DFT results

HNMe2 adsorbed on bare NiO(100), coverage 0.73 per nm², intact
functional: HSE06-D3//r²SCAN+rVV10
remark: not checked against measurements; no Hubbard U
adsorption energy (negative if bound): -1.17 eV

m-hafnium oxide, pair made of titanium substituting for hafnium and lutetium substituting for hafnium (TiHf–LuHf), charge 0, spin 1/2, about C1 symmetry, nucleus: Lu with 7 O at 2.14 to 2.33 Å, part of the defect, 3.91 Å from the atom with the most spin
functional: HSE06
remark: the isotropic part lacks core polarization
principal ¹⁷⁵Lu hyperfine value (smallest in size): -3.34 MHz
principal ¹⁷⁵Lu hyperfine value (middle in size): -3.85 MHz
principal ¹⁷⁵Lu hyperfine value (largest in size): -3.87 MHz

β-silicon nitride, interstitial platinum (Pt_i), neutral
functional: r²SCAN
on-site force constant of Pt (softest direction): 4.9 eV/Å²
on-site force constant of Pt (intermediate direction): 5.9 eV/Å²
on-site force constant of Pt (stiffest direction): 5.9 eV/Å²

reaction SiF(SiH3)3 + HOCl → HCl + SiF(SiH3)2(OSiH3) in aqueous solution, undissociated molecules at 1 mol/L in pure water, no explicit solvent
functional: r²SCAN-D4/SMD//B3LYP-D4
remark: checked against only a few measurements
Gibbs energy of reaction at 25 °C: -423.1 kJ/mol